Calculated properties

With r2SCAN+rVV10, we obtain for CsEuVS4 (P21/m) a magnetic moment per atom of 1.00 Bohr magnetons per atom.
With DFT-r2SCAN, we obtain for MnPd7Sb2As2 (I4/mmm) a magnetic moment per atom of 0.35 Bohr magnetons per atom.
With DFT-r2SCAN, we obtain for V8Mo4Cr (C2/m) a magnetic moment per atom of 0.00 Bohr magnetons per atom.
Calculations on KNiIrBr6 (P312) with r2SCAN+U+rVV10 yield a magnetic moment per atom of 0.22 Bohr magnetons per atom.
Calculations on ZrMn6Sn4Ge2 (P6/mmm) with DFT-r2SCAN yield a magnetic moment per atom of 0.00 Bohr magnetons per atom.
With r2SCAN+U, we obtain for Li4PbCu3F12 (Im-3) a magnetic moment per atom of 0.15 Bohr magnetons per atom.
With r2SCAN+rVV10, we obtain for MnTi5Te10 (P-1) a magnetic moment per atom of 0.17 Bohr magnetons per atom.
Calculations on Pd2PtAu2 (R-3m) with DFT-r2SCAN yield a magnetic moment per atom of 0.00 Bohr magnetons per atom.
Calculations on Ni5In (Cmmm) with DFT-r2SCAN yield a magnetic moment per atom of 0.41 Bohr magnetons per atom.
Calculations on Fe3GaAl2 (Pmmm) with DFT-r2SCAN yield a magnetic moment per atom of 0.00 Bohr magnetons per atom.
Calculations on LiMo4O6(PO4)4 (P-1) with r2SCAN+U yield a magnetic moment per atom of 0.00 Bohr magnetons per atom.
With DFT-r2SCAN, we obtain for Ba2AmRuO6 (Fm-3m) a magnetic moment per atom of 0.30 Bohr magnetons per atom.
With DFT-r2SCAN, we obtain for Rb2Tl2RhO6 (C2/m) a magnetic moment per atom of 0.09 Bohr magnetons per atom.
With DFT-r2SCAN, we obtain for Mg2Co (Fddd) a magnetic moment per atom of 0.36 Bohr magnetons per atom.
Calculations on K3GdAt6 (C2) with r2SCAN+rVV10 yield a magnetic moment per atom of 0.70 Bohr magnetons per atom.
With DFT-r2SCAN, we obtain for CaMnPH (P4/nmm) a magnetic moment per atom of 0.00 Bohr magnetons per atom.